DFT results

Within r2SCAN meta-GGA, Sc2W3O12 (R32) is found to have a net moment of 0.00 μB/atom. LiV4O8 (lithium vanadium oxide) (I-4m2) was studied in r²SCAN+U, where its volume equals 10.8 Å³/atom. Within r2SCAN meta-GGA, K2Mn5Sb4 (P-4m2) is found to have a volume of 27.7 Å³/atom. Within r2SCAN meta-GGA, Hg4S3 (mercury sulfide) (C2) is found to have a calculated least direct gap of 1.78 eV and a calculated band gap with spin-orbit coupling of 1.57 eV.